formula  space group  system  functional  remark  result
Zr3Si2  -  thin (100)-oriented layer, thickness: approx. 11 Å  DFT-PBE  -  DOS within ~0.2 eV of EF 1.002 states/eV per atom
ZrMoS4  P-6m2, hexagonal  point defect As_S (next to 3 Zr), 1 of 16 replaced  vdW-DF-C09  doubtful: it includes the strain energy of another functional's geometry  substitution energy E_sub 2.66 eV
Ge4S2SeTe  Pm  sheet, 1 layer  rev-vdW-DF2  doubtful  electron affinity 3.90 eV
Zr2Rh2BiSb  R3m  (11-20) surface, 9.0 Å film  r²SCAN+rVV10  -  ionisation energy 4.13 eV
(100)-oriented HfNi2Si2 surface  I4/mmm, tetragonal  film thickness 5.6 Å  DFT-PBEsol  -  surface formation energy 2.49 J m⁻²
Cu3O4  Fd-3m, cubic  -  DFT-PBEsol  -  DOS within ~0.4 eV of EF 0.899 states/eV per atom; near-EF spin polarization 18.20 %; largest atomic spin magnetic moment 0.475 μ_B
(111)-oriented L12 TiCo3 surface  -  film thickness 4.1 Å  DFT-PBEsol  -  workfunction 4.66 eV
Ge4Si3C  Pm, monoclinic  -  DFT-PBE  -  a-axis lattice constant 6.573 Å; b-axis lattice constant 3.767 Å; lattice parameter c 6.597 Å; lattice angle β of the conventional cell 109.2 degrees